Computed values

Crystal & Symmetry & System & Functional & Atomic volume [A^3/atom] \\
\hline
rhombohedral ordered Cd$_{0.5}$Zn$_{0.5}$Te$_{0.5}$Se$_{0.5}$ & R3m & - & GGA-PBEsol & 28.1 \\
monoclinic La$_{2}$MnCoSiGe & Pm & 2/2 superlattice & SevenNet-l3i5 (machine-learned potential) & 20.7 \\
Sc2GaAlO6 & R3 & - & WC & 10.3 \\
orthorhombic FeCoPdNi & Pmmm & - & GGA-PBEsol & 11.8 \\
rhombohedral ordered Mn$_{3}$In$_{0.5}$Ga$_{0.5}$C & R$\bar{3}$m & 2/2 superlattice & PET-OMat-S (machine-learned potential) & 11.5 \\
AlGaPAs & P-4m2 & 4 + 4 superlattice & GFN1-xTB (tight binding) & 22.2 \\
YIrAl & Imma & - & GGA-PBE & 18.5 \\
trigonal ordered GaSb$_{0.25}$As$_{0.75}$ & P3m1 & - & PET-MAD-S 1.6 (machine-learned potential) & 24.3 \\